Calculated properties

Calculations on orthorhombic Mo1 Ta1 W1 (Fmm2) with PBEsol yield a lattice constant a of 3.177 Å, a lattice constant b of 4.540 Å, a lattice constant c of 13.42 Å, a density of 15.81 g/cm³, a mean distance to the nearest neighbour of 2.714 Å and a shortest distance between two atoms of 2.690 Å.
With PBEsol, we obtain for the (001) surface of orthorhombic iron diantimonide (FeSb2) (Pnnm) (4.7-Å-thick slab) (remark: doubtful) a surface energy of 1.1 J/m2.